Simulation summary

Ca$_5$Li$_8$MgN$_{12}$Si$_4$ (C2/m)
functional: DFT-r2SCAN
volume: 11 Å³/atom